DFT results

compound; symmetry; case; method; remark; result
Ir3Y5; No. 130; -; r²SCAN; -; "elastic stiffness C11 131 GPa; elastic stiffness C12 87.9 GPa; elastic stiffness C13 61.0 GPa; elastic stiffness C33 124 GPa; elastic stiffness C44 34.6 GPa; elastic stiffness C66 26.3 GPa"
LuPtGe; Pnma; -; r²SCAN; -; "ε″ (interband, 0.5 eV) 30; ε″ (interband, 0.75 eV) 23; ε″ (interband, 1 eV) 21; ε″ (interband, 1.25 eV) 16; ε″ (interband, 1.5 eV) 18; ε″ (interband, 2 eV) 14"
C9H7BrCuN3O2; No. 2; -; r²SCAN with spin–orbit coupling; -; "SOC-induced valence-band spin splitting 0.00 meV; spin-splitting coefficient α_VB 0.00 eV Å; conduction-electron spin splitting 0.00 meV; linear spin-splitting coefficient of the conduction band 0.00 eV Å"
Al3ZnZr5; No. 193; -; r²SCAN; metallic, and in good metals electrons carry most of the heat; "B/G 1.66; longitudinal sound velocity 5.89 km s⁻¹; transverse sound velocity 3.40 km s⁻¹; average sound speed v_avg 3.78 km s⁻¹; T_D 416 K; κ_L,min 0.97 W m⁻¹ K⁻¹"
Ag4Sr3Zn2; No. 12; -; r²SCAN; -; "reflectance dip wavelength 680 nm; reflectance at the dip 62 %"
Sc2N; R-3m; -; r²SCAN; -; nearest-neighbour bond length d(Sc–N) 2.22 Å
Rb2U3RuO12; R-3m; -; r²SCAN; -; "distance to the convex hull 58 meV/atom; cohesive energy 5.97 eV/atom; D_calc 6.10 g/cc; formation enthalpy with spin-orbit coupling -2.778 eV/atom"
La4P2STe; No. 10; -; r²SCAN+rVV10; -; "tellurium 5s band centre (filled states only, Fermi level at zero) -11.96 eV; tellurium 5p occupation number per atom 4.3; tellurium 5p band centre (filled states only, Fermi level at zero) -3.70 eV; sulfur 3p occupation number per atom 4.7; sulfur 3p band centre (filled states only, Fermi level at zero) -4.10 eV"
Ba5Bi2O9(O2); C2; -; r²SCAN; -; r²SCAN energy gap without spin-orbit interaction 1.62 eV
Ba4SiAs4; P-43n; -; r²SCAN+rVV10; -; ΔH_f -1.2 eV/atom
Ca3GdO12Ti4; No. 6; -; r²SCAN+U; -; "worst-axis ρ_0λ 53.6 ×10⁻¹⁶ Ω m²; current spin polarization -100 %"
Cu3O6V; No. 36; -; r²SCAN; -; average electron effective mass 3.50 m_e
Cu2SnI4; C2/m; 119Sn Mössbauer spectrum; r²SCAN+rVV10; -; "tin isomer shift referenced to SnO2 or CaSnO3 4.04 mm/s; tin quadrupole splitting Δ -0.10 mm/s; V_zz(Sn) 1.22 ×10²¹ V/m²; electric field gradient asymmetry η at the tin nucleus 0.11"
Fe4NiPt; No. 47; -; r²SCAN; -; "lightness (L*) 81; redness (a*) 0.00; CIE 1976 b* coordinate 1; C* (CIELAB color) 1"
Mn3RhSe6; No. 146; -; r²SCAN; -; ΔH_f -0.7 eV/atom
O5OsSr2; No. 62; -; r²SCAN; -; "B/G 1.69; longitudinal sound velocity 5.11 km s⁻¹; transverse sound velocity 2.94 km s⁻¹; average sound speed v_avg 3.26 km s⁻¹; T_D 408 K; κ_L,min 1.1 W m⁻¹ K⁻¹"
Cu3TeS; P21/m; -; r²SCAN+rVV10; -; "average QTAIM atomic volume of Cu 13.7 Å^3; average QTAIM atomic volume of Te 27.5 Å^3; average QTAIM atomic volume of S 21.9 Å^3"
LiPaCl6; C2/m; -; HSE06; -; computed VBM–CBM gap 4.1 eV
GaLa5; No. 12; -; r²SCAN; -; "log-log slope of magnetic moment versus volume 6.85; bulk modulus 26.8 GPa"
Ca2LaO6Ru; No. 14; -; r²SCAN; -; "average QTAIM charge of Ca 1.59 e; average QTAIM charge of La 2.10 e; average QTAIM charge of Ru 2.15 e; average QTAIM charge of O -1.24 e"
Co2P2Zr; No. 139; -; r²SCAN; -; volume per atom 13 A^3/atom
CePaS4; I41/amd; -; r²SCAN; -; "electron eff. mass (ab plane) 5.0 m_e; effective electron mass in the c direction 7.8 m_e"
Ag6Ba2GaMg; No. 166; -; r²SCAN; -; "absolute value of the nuclear quadrupole coupling constant of gallium 21.4 MHz; max. NQR freq. (Ga) 10.7 MHz"
Ba2CaRh; No. 71; -; r²SCAN+rVV10; -; volume per atom 42 A^3/atom